Calculated properties

compound	theory	remark	bond dissociation energy at 0 K [eV]
vapor-phase Pt(CO)₃(NH₃) splitting into neutral Pt(CO)₃ and NH₃ fragments	CCSD(T)//ωB97X-D3(BJ)	not checked against measurements	0.20